How well do first-principles methods describe Chevrel-phase Mo6InSe8 (R-3)?

Band gap: calculated: GFN1-xTB (tight binding) 0.00 eV; PBEsol 0.00 eV; PBE 0.00 eV | experiment: 0 eV (Mo6PbS8 type, a metal, no gap)